First-principles data

vdW-DF3-opt2 predicts that a neutral Al vacancy in Ga₅AlP₄Sb₂ in Pmm2 (48-atom cell, from the pure elements) (remark: doubtful: it includes the strain energy of another functional's geometry) has a formation energy of 3.98 eV.

HSEsol predicts that a (110) film of PdCuZnAl (about 11 Å thick, with In for the outermost Al) has an electron work function of 4.61 eV.